[LAK on r2SCAN geometries] indium zinc oxide (amorphous, 1 In per 2 Zn), O atom (bonded to 1 In and 3 Zn; 2.98 Å from the defect) at an O vacancy holding two H (charge 0; as two H on metals; the missing O was bonded to 2 In and 2 Zn; nearest metals Zn at 1.9 Å, In at 2.4 Å, Zn at 2.6 Å, In at 2.8 Å and Zn at 3.0 Å) (remark: such values missed their lab check; a learned potential made the glass): ¹⁷O quadrupolar coupling constant C_Q = -3.23 MHz
[rev-vdW-DF2] Rh(100) with adsorbed CH2CHCH(CH2)O (remark: this method missed its lab check): formation energy relative to CH4(g), H2O(g) and H2(g) = 3.06 eV
[HSE06 on r2SCAN geometries] indium zinc oxide (amorphous, 1 In per 1 Zn), In atom (bonded to 5 O and 1 H; to 6 O without the defect; 2.00 Å from the defect) at an O vacancy with one H 4.6 Å away (charge -1; as H on metal; the missing O was bonded to 3 In and 1 Zn; the metals nearest to the vacant site are In at 1.7 Å, In at 2.3 Å, In at 2.5 Å, In at 2.5 Å and Zn at 3.5 Å) (remark: such values missed their lab check, which had only other elements; a learned potential made the glass; it may ionize in a larger cell; metals trap two of the electrons, and in HSE06 such forms are almost never as stable as charge +1): ¹¹⁵In C_Q = 130 MHz
[r2SCAN] Ge (Fd-3m), ordered alloy formed by replacing 1 out of every 16 Ge atoms with Bi, neutral Ge15Bi cell of symmetry F-43m, in tension along [111], other stresses relaxed: deformation energy ΔE at 11.9% strain in tension = 90.8 meV per atom
[r2SCAN+rVV10//rev-vdW-DF2] CoCl* on Co/Si-terminated CoSi(100) precovered with 5.1 I*/nm², 1.17 nm² cell (remark: the same calculation in rev-vdW-DF2 missed its lab check on clean surfaces; the energy of spin polarization is rev-vdW-DF2's; the search may have missed a lower arrangement of the layer; the slab's lower magnetic state isn't used): formation energy E_f with respect to solid cobalt and gaseous HCl and H2 = -0.29 eV, coverage-induced change in adsorption energy from the clean surface (positive if weaker) = 0.38 eV
[r2SCAN] LiF (Fm-3m), in shear on (111) along [11-2], other stresses relaxed (remark: past the first instability in r2SCAN): shear stress (true) at 42% applied shear strain = 12.6 GPa, shear stress (true) at 45.5% applied shear strain = 12.5 GPa, shear stress (true) at 49% applied shear strain = 12.2 GPa
[r2SCAN with HSE06 band edges] c-BAs, Cd incorporated on the B sublattice (remark: not converged with the cell's size; such peaks were too low in GaN; this method missed its lab check on levels): emission maximum assuming radiative electron capture by a center of charge 0 = 1.06 eV
[RPBE on r2SCAN geometries] substitutional V on the Cu site in amorphous Cu50Zr50, mean over sites (remark: not checked against measurements; a learned potential made the glass; only 1 site gave a value; sites were chosen for an easy hop of the host's atom): energy gained on bringing a Cu vacancy from far away to a neighbouring site = 0.01 eV, vacancy exchange barrier with a neighboring Cu vacancy = 0.13 eV
[HISS] zinc-blende CdTe (F-43m), Ta on Cd's site, net spin 1 μB at charge +2 and 2 μB at charge +1: configuration coordinate displacement ΔQ for the +2/+1 transition = 3.23 amu^½ Å, maximum ionic displacement between the +2 and +1 charge states = 0.08 Å
[HSE06 on r2SCAN+rVV10 geometries] monolayer α-In2Se3-type Al2SSe2 whose planes run S, Al, Se, Al, Se from the bottom, the polar form is the one with its fourfold metal below, in the reversed form with its fourfold metal above, on the polar form's lattice (remark: not checked against measurements): calculated band gap = 2.6 eV
[r2SCAN+rVV10] ScF3(100) surface at its five-coordinated site, reaction Sc* + F* + NH3(g) → Sc(NH2)* + HF(g) at a top Sc atom (originally bonded to 5 F), 1.62 nm² cell (remark: not checked against measurements; includes a rearrangement of the surface): ΔE_rxn for the ligand-uptake step = 1.02 eV
[PBEsol on r2SCAN geometries] Mg atom inserted into amorphous Na2Si2O5, charge 0, mean over cells' lowest sites (remark: not checked against measurements; a learned potential made the glass): solution energy relative to bulk Mg = -0.04 eV, E_sol vs. isolated Mg atom = -1.76 eV
[DD-PBE0 on r2SCAN+rVV10 geometries] Sn-alloyed SrZrO3 perovskite with 2 Sn on the Zr sublattice per 8 formula units, one quasi-random cell, stress-free, space group P21/m (remark: not checked against measurements): calculated band gap = 5.8 eV
[harmonic transition-state theory on rev-vdW-DF2] the reaction Ni(CH3CH(CH2)CH3)Cl* → NiCl* + CH3CH(CH2)CH3* on Al-terminated NiAl(100) (remark: this method missed its lab check on barriers; the saddle has no imaginary mode on a rigid slab): log₁₀ of the forward rate constant kf (s⁻¹) at 200 °C = 8.1, log₁₀ of the forward rate constant kf (s⁻¹) at 300 °C = 8.9, log₁₀ of the forward rate constant kf (s⁻¹) at 400 °C = 9.5, log10(k_rev/s⁻¹) at 300 °C, per site at unit coverages = 6.6
[collision theory for hard spheres 5 Å across] vapor-phase ligand redistribution ScBr3 + Al(N(CH3)2)3 → Sc(N(CH3)2)Br2 + Al(N(CH3)2)2Br (remark: not checked against measurements; no saddle was found, and the real rate may be far lower; the pair may be trapped as a complex): decadic logarithm of an upper limit on the reaction rate constant in cm³ per molecule per second at 100 °C in the high-pressure limit = -9.7, decadic logarithm of an upper limit on the reaction rate constant in cm³ per molecule per second at 200 °C in the high-pressure limit = -9.6, decadic logarithm of an upper limit on the reaction rate constant in cm³ per molecule per second at 300 °C in the high-pressure limit = -9.6, decadic logarithm of an upper limit on the reaction rate constant in cm³ per molecule per second at 400 °C in the high-pressure limit = -9.5
[rev-vdW-DF2//r2SCAN+rVV10] α-AlF3(01-12) at its fivefold-coordinated site, reaction Al* + F* + CF3COOH(g) → Al(CF3COO)* + HF(g) at a top Al atom (originally bonded to 5 F), 1.92 nm² cell (remark: not checked against measurements): ΔE_rxn for the ligand-uptake step = -0.91 eV
[DD-PBE0 on HSE06 geometries] zinc-blende InP (F-43m), interstitial H, charge 0, spin 1/2, about C3v symmetry, nucleus: In with 3 P at 2.58 Å, with the most spin (remark: this charge is never the stable one; the isotropic part lacks core polarization): A_iso(¹¹⁵In) = 3393 MHz, anisotropic ¹¹⁵In hyperfine interaction constant b (A∥ = a + 2b) = 102 MHz
[HSE06 on r2SCAN geometries] amorphous In-Zn oxide (In:Zn = 2:1), Zn atom (neighbours O at 2.11, 2.12, 2.15 and 2.25 Å; H at 1.64 Å; nearest metal Zn at 3.14 Å; 1.64 Å from the defect) at interstitial H (charge -1; as H on metal; nearest metals Zn at 1.6 Å, Zn at 2.4 Å, In at 2.7 Å, In at 3.3 Å and In at 3.4 Å) (remark: such values missed their lab check; a learned potential made the glass; usually not the lowest form at this charge): zinc-67 quadrupolar coupling C_Q = -20.9 MHz, electric field gradient asymmetry parameter = 0.67
[HSE06] bixbyite In2O3 (Ia-3), Al on In's site next to N on O's site, charge 0, spin 1/2, on the In site with 6 O at a mean 2.18 Å, about C1 symmetry, nucleus: Al with 5 O at 1.96 to 2.02 Å and 1 N at 2.01 Å, part of the defect, 2.01 Å from the atom with the most spin: ²⁷Al nuclear quadrupole coupling constant (NQCC) = -5.95 MHz, asymmetry parameter η = 0.68, integrated spin magnetization in the atom's Voronoi volume = -0.006 electrons, integrated s spin density inside the atomic PAW sphere = -0.003 electrons, l = 1 component of the spin population in the atom's PAW sphere = -0.004 electrons, d-orbital spin population in the atom's PAW sphere = -0.001 electrons
[r2SCAN+rVV10] polar orthorhombic (Pca21) ZrO2 with Ge on 6.25% of the cation sites and Ti on 6.25% of the cation sites, stress-free, one quasi-random Zr28Ge2Ti2O64 cell, uniform polarization reversal with oxygen crossing the cation planes, through Pbcm (remark: this method missed its lab check; the polar phase is strongly distorted; real films switch at far lower fields): intrinsic switching field from the maximum slope of the energy path, forward = 12.8 MV/cm, intrinsic coercive field from the maximum slope of the switching path, backward = 13.0 MV/cm
[RPBE] Ge•(Si₂Ge) dangling bond near the relaxed Si0.5Ge0.5(001)/SiO2 boundary, 0.5 Å into the Si0.5Ge0.5 from interface 2, total charge 0, reaction: Ge-H + HCl → Ge-Cl + H2 (remark: one path at one site in one model; the start differs between HSE06 and r2SCAN; not checked against measurements): Ea (forward) = 0.49 eV, total-energy change from initial to final state = -0.57 eV
[HSE06] In on As's site near the interface of HfO2 on In-terminated InAs(001), 5.0 Å into the InAs from interface 2, the lower cation-terminated (001) face of InAs against HfO2, at a site bonded to 4 In (remark: one site in one model; one charge is only metastable; includes a wider rearrangement of the stack; its depth differs with its charge; this method missed its lab check): thermodynamic charge-state transition energy (+4/+1) from the valence band top of InAs = -0.06 eV, Ec − E(+4/+1), InAs = 0.30 eV, Fermi level above the amorphous HfO2 VBM at which charge states +4 and +1 have equal formation energy = 2.04 eV, EC − Et (+4/+1, a-HfO2) = 3.51 eV
[ωB97M-V//ωB97X-D3(BJ)] pre-reaction complex of the gas-phase oxidative addition Ru(CO)4 + HBr → RuHBr(CO)4, singlet (remark: not checked against measurements): ΔH(298 K) relative to separated reactants = -33.9 kJ/mol
[r2SCAN] RuSi (Pm-3m), in shear on (110) along [001], other stresses relaxed: minimum acoustic wave modulus ρv_min² (7% shear strain) = 81.2 GPa, minimum acoustic wave modulus ρv_min² (10.5% shear strain) = 73.6 GPa